According to SevenNet-l3i5 (machine-learned potential), TiGe (#216) has a volume of 25.8 Å³/atom.